With DFT-r2SCAN, we obtain for B1 LaBi a shear modulus of 30 GPa and a Young's modulus of 76 GPa.

Calculations on 1T-TiTe2 in P-3m1 with r2SCAN+rVV10 yield a spin polarisation of the current, negative for the minority spin of 0.00 %, a root-mean-square Fermi velocity of 4.26 10⁵ m/s, a lowest plasma frequency of any direction of 1.87 eV, a resistivity times mean free path of 30.6 10⁻¹⁶ Ω m², a resistivity times mean free path, along the best axis of 24.4 10⁻¹⁶ Ω m² and a resistivity times mean free path, along the worst axis of 62.9 10⁻¹⁶ Ω m².

With DFT-r2SCAN, we obtain for tetragonal CoZn₃ in I4/mmm, No. 139 an energy of formation of -0.03 eV per atom.

Calculations on rhombohedral BaTi₄Se₈ in R3̄m, No. 166 with Meep, on r2SCAN+rVV10 yield a wire-grid extinction ratio at 365 nm of 13.8 dB and a wire-grid transmittance at 365 nm of 76 %.

With Meep, on r2SCAN, we obtain for hexagonal NaZn₃Ga₂ in P6/mmm, No. 191 a wire-grid extinction ratio at 365 nm of 28.4 dB and a wire-grid transmittance at 365 nm of 75 %.

With r2SCAN+U, we obtain for triclinic CrTi₂O₅ in P1̄, No. 2 a shear modulus of 93 GPa and a Young's modulus of 242 GPa.

With r2SCANh, we obtain for cubic Mg₃NiO₄ in Pm3̄m, No. 221 a band gap by r2SCANh of 4.52 eV and an excess of the least direct gap over the band gap by r2SCANh of 0.19 eV.

Calculations on orthorhombic Nb₂Pd₃Se₈ in Pbam, No. 55 with DFT-r2SCAN yield a lattice thermal conductivity along a at 300 K by the Boltzmann equation in r2SCAN of 2.98 W/(m K), a lattice thermal conductivity along b at 300 K by the Boltzmann equation in r2SCAN of 2.00 W/(m K), a lattice thermal conductivity along c at 300 K by the Boltzmann equation in r2SCAN of 20.68 W/(m K), a free path beyond which half of the heat is carried at 300 K by the Boltzmann equation in r2SCAN of 85.0 nm, a mean lattice thermal conductivity with one isotope of each element at 300 K by the Boltzmann equation in r2SCAN of 8.84 W/(m K) and a share of the heat-carrying phonons' scattering that is by four-phonon collisions at 300 K by the Boltzmann equation in r2SCAN of 6.4 %.

With Boltzmann equation in r2SCAN+U, we obtain for monoclinic KMn₃O₆ in Cm, No. 8 (temperature: 300) (remark: without scattering by spins) a mean lattice thermal conductivity in r2SCAN+U at 300 K of 9.61 W/(m K), a lattice thermal conductivity in its worst direction at 300 K by the Boltzmann equation in r2SCAN+U of 1.74 W/(m K) and a ratio of the best direction's lattice thermal conductivity to the worst's at 300 K by the Boltzmann equation in r2SCAN+U of 8.36.

With r2SCAN+rVV10, we obtain for orthorhombic Ba₂VN₃ in Cmce, No. 64 a shear modulus of 34 GPa and a Young's modulus of 89 GPa.

Calculations on rhombohedral Sc₆VO₁₂ in R3̄, No. 148 with r2SCAN, with independent particles yield a film's extinction coefficient k at 193 nm of 1.04 and a film's refractive index n at 193 nm of 2.42.

Calculations on L12 Mn₃Sb with DFT-r2SCAN yield a volume of 16.3 Å³ per atom.